DFT results

Calculations on a MgGa2GeO6(100) slab (C2/c) (8.3 Å film) with r2SCAN yield a CBM depth below vacuum of 4.47 eV. Calculations on a two-dimensional structure of ZrTi2SnSe8 with mTASK yield a CBM depth below vacuum of 5.37 eV. With LDA, we obtain for a CdHg2ZnS4(100) slab (I-42m) (5.7 Å film) a CBM depth below vacuum of 4.96 eV. With r2SCAN, we obtain for the (010) surface of LaBiO2Se (P21/m) (6.1 Å film) a CBM depth below vacuum of 2.07 eV. With HISS, we obtain for a RbSnCl3(010) slab (Amm2) (11.4 Å film) (remark: doubtful: the cells may differ in a second way, such as a distortion that only some of them made, so their differences needn't come from the stated change) a CBM depth below vacuum of 2.70 eV. Calculations on a Ga2Al3N5(001) slab (C2/m) (9.2 Å film) with r2SCAN yield a CBM depth below vacuum of 2.85 eV. Calculations on the (100) surface of Cd3Zn2S2Te3 (Imm2) (6.4 Å film) with PBEsol yield a CBM depth below vacuum of 4.05 eV. Calculations on a KCaBrI2(010) slab (P2_1/m) (9.2 Å film) with SCAN+rVV10 yield a CBM depth below vacuum of 2.02 eV. Calculations on a two-dimensional structure of TiSnPtS6 (Cm) (1 layer) with LDA yield a CBM depth below vacuum of 5.50 eV. Calculations on an Ag2HgSiS3Se(010) slab (Cm) (7.9 Å film) with SCAN+rVV10 yield a CBM depth below vacuum of 4.50 eV. Calculations on Sn-site Bi (Bi_Sn) (6-fold site) in a sheet of Sn2O3 (1 in 12) with rev-vdW-DF2 (remark: doubtful) yield a CBM depth below vacuum of 5.58 eV. With HISS+SOC, we obtain for an In3GaAs4(11-20) slab (P3m1) (4.2 Å film) a CBM depth below vacuum of 3.40 eV.